Formula; Case; Functional; Remark; Post-adsorption work function φ [eV]
bare TiN(100) surface; intact adsorbed hexafluoroacetylacetone (enol), coverage 0.86 per nm²; r2SCAN on r2SCAN+rVV10 geometries; at best metastable, as a reacted form is lower; 4.09
adsorbate-free Rh(111); intact adsorbed AlMe2Cl, coverage 1.01 per nm²; r2SCAN on r2SCAN+rVV10 geometries; "partly dissociated, with a bond stretched by over 18%; at best metastable, as a reacted form is lower"; 4.87
adsorbate-free Ir(111); reacted SiH3(NEt2) (split into C4H10NSi (on Ir) and 3 × H (on Ir)), coverage 0.98 per nm²; r2SCAN on r2SCAN+rVV10 geometries; other products may be lower; 4.32
bare Pnma-NiSi(010) (shortest cell edge along b); reacted SiF2 (split into FSi (on Ni and Si) and F (on Si)), coverage 0.89 per nm²; r2SCAN on r2SCAN+rVV10 geometries; "the thin slab distorts; the surface is metastable, as it has a lower form; other products may be lower"; 5.26